Computed values

| Formula | Space group | System | Method | Remark | Result |
|---|---|---|---|---|---|
| amorphous Si3N4 with 4.3 F and 4.3 NH per nm² | - | etch step (*N)2SiF2 + H(g) → (*N)SiF2• + *NH (H• breaking the Si-N back bond, from the N side; once the site has reacted with 1 HF), at a site with one Si that starts bonded to F at 1.58, F at 1.58, N at 1.72 and N at 1.74 Å, whose 1.74 Å bond breaks, 1.16 nm² cell | r²SCAN+rVV10 | this method missed its lab check on barriers; a lower path may exist; its edge-sharing tetrahedra may be unusually reactive; one patch of a glass that a learned potential made; one site of one small amorphous model; semilocal DFT tends to lower or remove radicals' barriers; the surface is metastable, as it has a lower form | barrier height ΔE‡ above the adsorbed pre-reaction complex 1.28 eV; ΔE‡ measured from the separated reactants 1.16 eV; reverse activation barrier 1.56 eV; overall activation barrier ΔE‡ (largest uphill difference between any state and a subsequent one) 1.28 eV |
| wurtzite ZnO | P63mc | S on O's site next to a vacancy of O, charge +1, spin 1/2, about Cs symmetry, nucleus: O with 4 Zn at 1.93 to 2.00 Å, 3.71 Å from the atom with the most spin, mean of 2 alike | HSE06 | this charge is never the stable one | ¹⁷O A_iso -12.8 MHz; ¹⁷O anisotropic hfi parameter (A∥ − a)/2 -3.44 MHz; ¹⁷O CQ -0.87 MHz; asymmetry parameter of the electric-field-gradient (EFG) tensor 0.35; local spin population from Voronoi analysis 0.022 electrons; s-orbital spin population in the atom's PAW sphere 0.002 electrons |
| alpha-gallium mononitride | - | Mn-In pair (Mn_Ga–In_Ga), charge -1, spin 5/2, about Cs symmetry, nucleus: Ga with 4 N at 1.90 to 1.97 Å, 3.17 Å from the atom with the most spin | HSE06 | - | nuclear quadrupole coupling constant (NQCC) of gallium-69 -13.4 MHz; asymmetry parameter of the electric-field-gradient (EFG) tensor 0.38; local spin population from Voronoi analysis 0.007 electrons; s-orbital spin population in the atom's PAW sphere 0.002 electrons; p-orbital spin population in the atom's PAW sphere 0.003 electrons; atomic d spin population ρd (PAW sphere) 0.002 electrons |
| bixbyite indium sesquioxide | Ia-3 | Zn-N pair (Zn_In–N_O), charge +3, spin 1/2, on the In site with 6 O at a mean 2.19 Å, about C1 symmetry, nucleus: O with 1 N at 1.33 Å and 2 In at 2.29 to 2.31 Å, 1.33 Å from the atom with the most spin, mean of 2 alike | HSE06 | - | ¹⁷O principal hyperfine coupling constant (smallest in magnitude) 10.1 MHz; ¹⁷O principal hyperfine coupling constant (middle by magnitude) 12.6 MHz; ¹⁷O HFC principal value Aii (greatest in magnitude) -73.7 MHz; core spin-polarisation contribution to A_iso(¹⁷O) 21.6 MHz |